At the PBE level, a neutral Pd-on-Se antisite in LaPd3Se4 in Pm-3n (32-atom cell, from the pure elements) shows an E<sub>form</sub> of 2.00 eV.
At the PET-OMAD-S+D3(BJ) (machine-learned potential) level, the neutral Ti vacancy (V<sub>Ti</sub>) in Ti<sub>3</sub>O in P-31c (48-atom cell, Ti-rich) shows an E<sub>form</sub> of 3.07 eV.
At the r2SCAN level, the neutral S vacancy (V<sub>S</sub>) in spinel CdCr<sub>2</sub>S<sub>4</sub> in Fd-3m (28-atom cell, from the pure elements) shows an E<sub>form</sub> of 3.24 eV.
At the RPBE level, a neutral C interstitial (C<sub>i</sub>) in Ge<sub>7</sub>C in P-43m (32-atom cell, C-rich) (remark: doubtful: it includes the strain energy of another functional's geometry) shows an E<sub>form</sub> of 2.67 eV.